monoclinic PaNbO₅ (#12) by r²SCAN → magnetic moment 0.00 μ_B/atom
tetragonal Y₂O₂Te (yttrium oxytelluride) (#139) by r2SCAN, of the electrons alone, at long wavelengths → birefringence δ 0.301, refractive index 2.511
GaAl3As4 (Pmn21) by HSE06 → theoretical smallest direct band-gap energy Eg,dir 2.17 eV, theoretical band gap in the presence of spin-orbit coupling 1.91 eV, mass per unit volume 4.07 g/cm³, formation energy ΔEcp relative to the most competing phases 9 meV per atom [observed: Ga0.25Al0.75As (alloy, F-43m): smallest direct gap 2.42 eV (300 K, Schottky barrier photoresponse), band gap 2.0 eV (300 K, indirect, Schottky barrier photoresponse)]
cubic ZrPtSi (#216) by r²SCAN → magnetic moment 0.00 μ_B/atom
orthorhombic Rb₂SnBr₂F₂ (#62) by r2SCAN+rVV10 → magnetic moment 0.00 μ_B/atom
Ba3CdCo2O6 (C2) by r2SCAN+U → compression modulus 84 GPa
orthorhombic VF₂ (vanadium(II) fluoride) (#61), temperature: 300 by r²SCAN (remark: without scattering by spins) → maximum directional lattice thermal conductivity at 300 K from the Boltzmann transport equation with r2SCAN 10.09 W/(m K), r2SCAN-BTE orientationally averaged lattice thermal conductivity at 300 K in the isotopically pure limit 8.88 W/(m K), lattice thermal conductivity κa at 300 K from r2SCAN BTE calculations 10.09 W/(m K), component of the lattice thermal conductivity tensor along b at 300 K (DFT-r2SCAN, BTE) 9.18 W/(m K), lattice thermal conductivity along the c axis at 300 K (BTE, r2SCAN) 7.35 W/(m K)
rhombohedral MgTiVB₂N₂ (#160) by r²SCAN (remark: the magnetic order is undecided) → magnetic moment 0.00 μ_B/atom
rhombohedral AlSiPN₄ (#148) by r²SCAN → average volume per atom 10.5 Å³/atom
orthorhombic Hf₂TiPt₂AuZn₃ (#63), gap: HSE06 by PBEsol, with independent particles → layer thickness d (OD = 3, λ = 193 nm) 45 nm, thin-film refractive index (n) at λ = 193 nm 1.79, film k at 193 nm 2.37
orthorhombic TiSnO₄ (#30) by r²SCAN → mass per unit volume 5.75 g/cm³, formation energy ΔEcp relative to the most competing phases 26 meV per atom, cohesive energy 5.79 eV/atom
delafossite CuAlO2 (R-3m) by r²SCAN → mass per unit volume 5.12 g/cm³, formation energy ΔEcp relative to the most competing phases -25 meV per atom [observed: density 5.104 g/cm³ (rhombohedral, X-ray)]
monoclinic BiSbSe₃S (#8), temperature: 300 by r2SCAN+rVV10 → maximum directional lattice thermal conductivity at 300 K from the Boltzmann transport equation with r2SCAN 2.31 W/(m K), r2SCAN-BTE orientationally averaged lattice thermal conductivity at 300 K in the isotopically pure limit 1.17 W/(m K), 4-phonon to total scattering rate ratio for heat-carrying modes (phonon BTE, r2SCAN, 300 K) 12.5 %, thermal-conductivity-weighted median phonon mean free path at 300 K from r2SCAN BTE calculations 12.4 nm, lattice thermal conductivity κa at 300 K from r2SCAN BTE calculations 0.85 W/(m K), component of the lattice thermal conductivity tensor along b at 300 K (DFT-r2SCAN, BTE) 2.31 W/(m K)
monoclinic Ba₆NiIn₂ (#14) by r²SCAN → theoretical E_gap 0.00 eV
hexagonal GaP (gallium phosphide) (#186) by r²SCAN → mass per unit volume 4.13 g/cm³, formation energy ΔEcp relative to the most competing phases -457 meV per atom, cohesive energy 3.64 eV/atom [observed: GaP (F-43m): cohesive energy 3.56 eV per atom; GaP (zincblende, F-43m): density 4.13 g/cm³ (300 K)]
triclinic GeV₂O₆ (#2) by r2SCAN+U → compression modulus 153 GPa
monoclinic FeV₂O₆ (#15) by r2SCAN+U → maximum atomic magnetic moment μ_max 3.42 μB, saturation magnetisation μ_0M_s 0.00 T, energy gain of the FM state over the most stable alternative spin configuration -1 meV per magnetic atom
cubic LiCa₃O (#221), (210)-oriented surface by r²SCAN → vacuum work function 2.77 eV
Sc₂InC MAX phase by r²SCAN → average volume per atom 18.6 Å³/atom
tetragonal K₃Tc₄O₁₂ (#123), spin-orbit: if heavy by r²SCAN → r2SCAN electron-phonon resistivity at 300 K in the lowest-resistivity direction, including any SOC correction 7.05 μΩ·cm, r2SCAN electrical resistivity anisotropy ratio (max/min, including any SOC correction) 1.43, phonon-limited resistivity at 77 K from the Ziman formula (r2SCAN, including any spin-orbit correction) 0.37 μΩ·cm, temperature coefficient of the phonon-limited resistivity at 300 K (r2SCAN, with any spin-orbit correction) 0.533 % per K, r2SCAN Drude scattering time τ of electrons at 300 K, including any SOC correction 22.8 fs, plasma frequency ωp (r²SCAN, with any spin-orbit correction) 4.94 eV
rhombohedral CaGe₂As₂ (#166), (0001)-oriented surface by r2SCAN+rVV10 → ionization potential (IP) 4.05 eV
orthorhombic HgCd₂ZnSe₄ (#31) by r2SCAN+rVV10 → average volume per atom 26.9 Å³/atom
tetragonal Cs₂NiSe₁₆ (#133) by r2SCAN+rVV10 → heat of formation -0.34 eV/atom
Hf2ZrB4C (R-3m), spin-orbit: if heavy by the Boltzmann equation for a metal (on r2SCAN's electron-phonon coupling, with PBEsol's spin-orbit correction) → phonon contribution to the electrical resistivity at 300 K 7.11 μΩ·cm, r2SCAN electron-phonon resistivity at 300 K in the lowest-resistivity direction, including any SOC correction 6.88 μΩ·cm, r2SCAN electrical resistivity anisotropy ratio (max/min, including any SOC correction) 1.11, electronic mean free path ℓ at T = 300 K from r²SCAN, with any spin–orbit coupling correction included 37.1 nm, r2SCAN Drude scattering time τ of electrons at 300 K, including any SOC correction 38.9 fs, electrical resistivity of a square nanowire 8 nm wide at 300 K (r2SCAN, with any SOC correction) 33.7 μΩ·cm